DFT results

Cu4TiSe4 (P-43m) | HSE06+D3 | E_f -0.57 eV atom⁻¹
V6SeS11 (Pm) | r²SCAN+rVV10 | B0 48 GPa
SrLaTiMoO6 (P-1) | r2SCAN | net spin moment 0.00 Bohr magnetons per atom
ilmenite-type CuVO3 (R-3) | r²SCAN+rVV10 | cell volume per atom 9.8 Å³/atom
NaNi3O6 (C2/m) | r²SCAN+U | calculated minimum direct energy gap 0.94 eV
Ta4Ge2B3 (P63/mcm) | r2SCAN | cell volume per atom 13.4 Å³/atom
YBiBr6 (R3) | PBE | volumetric mass density 3.81 g/cc | energy relative to competing phases -2 meV atom⁻¹ | energy of cohesion 3.23 eV atom⁻¹
CoNiSi (P63/mmc) | r2SCAN | volumetric mass density 7.60 g/cc | energy of cohesion 5.02 eV atom⁻¹ | DOS at the Fermi level 0.593 per eV per atom
P2O2Cl2F2 (P21/m) | r²SCAN+D4 | calculated energy gap 5.35 eV
LaO(OH) (Pca21) | HSE06 | cell volume per atom 12.9 Å³/atom
Mo4NiSiB2 (I4/mcm) | r2SCAN | volumetric mass density 8.57 g/cc | energy of cohesion 5.91 eV atom⁻¹ | DOS at the Fermi level 0.67 per eV per atom
CaMg2GaN3 (P63/mmc) | r2SCAN | net spin moment 0.00 Bohr magnetons per atom